Calculated properties

wurtzite AlN with Sc on 33.3% of the cation sites, with the dopants confined to every second basal plane (stress-free, Al32Sc16N48 cell, lowest unconstrained path found for polarization reversal in 48 formula units) was studied in r2SCAN+rVV10 (remark: not checked against measurements), where its switching barrier equals 72.7 meV per formula unit.

the aqueous cleavage of the Ge-Si bond of Ge(SiH3)(OH)2-SiH3 (a cluster model of SiGe) by F⁻ (1 further explicit water, etchant at 1 mol/L, associative path) was studied in ωB97M-V/SMD//B3LYP-D4 (remark: this method missed its lab check; with so few waters the separated reactants lie too high, so the etchant seems too reactive), where its Gibbs energy of the reactant complex relative to the separated reactants (25 °C) equals -3.2 kJ/mol, its Gibbs energy of the first transition state relative to the separated reactants (Ge-F forms, 25 °C) equals 8.7 kJ/mol, its Gibbs energy of the first intermediate relative to the separated reactants (adduct, 25 °C) equals -5.0 kJ/mol, its Gibbs energy of the second transition state relative to the separated reactants (Ge-Si breaks, 25 °C) equals 81.6 kJ/mol, its Gibbs energy of the second intermediate relative to the separated reactants (with the bond broken and a new group on the center, 25 °C) equals 78.5 kJ/mol and its Gibbs energy of the third transition state relative to the separated reactants (H transfer, 25 °C) equals 86.9 kJ/mol.

Within DFT-r2SCAN, an O atom (bonded to 1 In and 3 Zn; 2.80 Å from the defect) at interstitial H (charge +1; as a hydroxyl; nearest metals Ga at 2.4 Å, Ga at 2.4 Å, Zn at 2.4 Å, Ga at 2.7 Å and Zn at 2.9 Å) in amorphous oxide with a metal composition of In:Ga:Zn = 1:2:1 (remark: not checked against measurements; a learned potential made the glass; without the cell's charged background, about 0.2 eV higher per unit of positive charge; with the core hole its sign may differ) is found to have an initial-state O 1s binding-energy shift (relative to its element's mean in the defect-free film) of -0.01 eV and an initial-state O 1s binding-energy shift (relative to the same atom without the defect) of 0.10 eV.

The reaction Si-H* + PCl3 → Si-Cl* + PHCl2 on Si(110) slab with one H adsorbed on each Si atom of the top layer (cell footprint 1.25 nm², gas pressure set to 10 Pa) was studied in transition-state theory on optB88-vdW//r2SCAN+rVV10 (remark: r2SCAN+rVV10 missed its lab check on sticking probabilities), where its log10 of the net rate per site in s⁻¹, ignoring competing reactions (150 °C) equals -17.5, its log10 of the net rate per site in s⁻¹, ignoring competing reactions (250 °C) equals -14.1, its log10 of the net rate per site in s⁻¹, ignoring competing reactions (350 °C) equals -11.8 and its log10 of the net rate per site in s⁻¹, ignoring competing reactions (450 °C) equals -10.1.

Within optB88-vdW//r2SCAN+rVV10, the reaction [C2F3O2]* + Hf(NMe2)4 → NMe2* + [C2F3O2]Hf(NMe2)3* (Hf(NMe2)4 = tetrakis(dimethylamido)hafnium) at a full inhibitor layer of CF3COOH (bound by CF3COOH → C2O2F3* + ½ H2; 6.3 per nm²), less one molecule per cell, on bare ruthenium(0001) (1.57 nm² supercell) (remark: not checked against measurements; from a constrained structure, not a true saddle; the adsorbed precursor is ionized, so this holds only at about one per cell) is found to have an activation barrier (from the adsorbed state) of 1.87 eV.

the Σ41 (540)[001] symmetric tilt grain boundary in fcc Au was studied in DFT-r2SCAN (remark: not checked against measurements; may depend on the cell's size), where its work of separation to the crystal's plain, relaxed faces equals 1.97 J/m².

The reaction Si-O + H2O → Si-OH + H-O of one molecule with one Si-O bond in boron-doped amorphous silica (4 B per 15 Si, Si30B8O72 supercell) (at one 1.63 Å bond picked for a low transition state and for a low product, with the attacked Si bonded to 4 O, and the leaving O to 1 B and 1 Si at an angle of 137° to the bond) was studied in r2SCAN on r2SCAN+rVV10 geometries (remark: not checked against measurements; the glass is a bond-switching model), where its energy of the molecule beside the bond before it reacts (relative to the free gas and the empty glass) equals -0.01 eV.

The etch step (*O)SiF3 + CHF3(g) → *OCHF2 + SiF4(g) (CHF3 breaking the last Si-O back bond; once the site has reacted with 2 HF) on α-cristobalite SiO2(101) with 4.9 F per nm² (1.63 nm² cell) was studied in r2SCAN+rVV10 (remark: this method missed its lab check on barriers), where its activation barrier (from the adsorbed state) equals 2.42 eV, its transition-state energy (relative to the separated reactants) equals 2.19 eV, its reverse barrier (from the adsorbed products) equals 2.50 eV and its overall barrier (largest rise from any state to a later one, desorption included) equals 2.42 eV.

the cleavage of the Sn–O bond in the tin-oxo resist model cluster Sn(CH3)(OH)2-OSn(OH)2CH3 by aqueous HBr (via initial addition of the incoming ligand to the metal, 1 M etchant as a preformed complex, 3 added explicit waters) was studied in ωB97M-V/C-PCM//B3LYP-D4 (remark: this method missed its lab check; no saddle was found, so a constrained structure stands in for it; includes the metal's uptake of water; the metal may hold too few waters; forms with a further bridge, which can be much lower, were left out), where its Gibbs energy of the second transition state relative to the separated reactants (Sn-O breaks, 25 °C) equals -25.8 kJ/mol.

Within self-consistent HSE06 on r2SCAN+rVV10 geometries, a ferroelectric o-phase (Pca21) Hf0.5Zr0.5O2 (001) layer between two grounded Al (111) contacts (thickness = 8 cation planes, ordered alloy configuration, misfit strain applied to the fcc Al electrodes, abrupt interfaces and a single domain assumed, polarization w.r.t. nonpolar cubic fluorite) (remark: not checked against measurements; the electrode is strained by up to 6.9%; a hybrid is unreliable in the metal) is found to have an out-of-plane electric field in the film (negative if it opposes the polarization) of 0.1 MV/cm.

Within CCSD(T)//ωB97X-D3(BJ), gaseous EtC≡CEt (name: 3-hexyne) is found to have a vertical ionization energy of 9.57 eV and an adiabatic ionization energy of 9.27 eV.

Within ωB97M-V//ωB97X-D3(BJ), the ion-pair process e⁻ + Mo(CO)(PF3) → [Mo(PF3)]⁻ + [CO]⁺ + e⁻ (gas phase) (remark: not checked against measurements; a ground state's spin is unsure; spin-contaminated) is found to have a thermochemical threshold energy at 0 K of 14.88 eV.

Within r2SCAN+rVV10, one H2 molecule in amorphous SiBCN with 8 at.% H (Si28B24N54C8H10 model) (bottleneck in one amorphous cell, ringed by 5 Si, 2 B and 7 N atoms, centred 1.68 Å from the closest atom of the unperturbed matrix, shortest contact d(H–H) = 1.81 Å) (remark: not checked against measurements; the glass is a bond-switching model; for the intact gas, which may also react with the glass) is found to have a barrier to permeation (highest point of the easiest path through the glass, relative to the free gas) of 0.36 eV, a barrier to diffusion (highest point of the easiest path through the glass, relative to the lowest site) of 0.52 eV and a zero-point correction to the barrier to permeation of 0.12 eV.

the reaction CHCCHC* → CCHCC* + H* on Ir(211) was studied in r2SCAN+rVV10//rev-vdW-DF2 (remark: the same calculation in rev-vdW-DF2 missed its lab check), where its activation barrier from the adsorbed reactant equals 1.06 eV.

Within r2SCAN-D4/SMD//B3LYP-D4, neutral Ge–O bond hydrolysis in Ge(OGeH3)(OH)2–OGeH3 (GeO2 cluster model) in water (neat H₂O, associative path, 3 added explicit H₂O) (remark: this method missed its lab check; the change with temperature is unreliable) is found to have a log10 of the Eyring rate per bond in s⁻¹ (80 °C, in pure water) of 4.3 and a log10 of the Eyring rate per bond in s⁻¹ (160 °C, in pure water) of 4.0.

A molybdenum vacancy in Al5Mo in R-3c was studied in r2SCAN + defect scattering theory (remark: not checked against measurements), where its residual resistivity in the dilute limit (averaged over directions) equals 87.6 μΩ cm per at.%, its residual resistivity in the dilute limit (along a) equals 91.4 μΩ cm per at.% and its residual resistivity in the dilute limit (along c) equals 79.8 μΩ cm per at.%.